Computed values

Q: What does PET-MAD give for ZrNbSi in I4/mmm (temperature: 1600)?
A: The mean CLTE, 300 K to 1600 K (MD, universal potential) is 7.1 ppm/K and the thermal expansion anisotropy (max − min over the cell axes) from 300 K to 1600 K in MD with a universal interatomic potential is 4.3 ppm/K.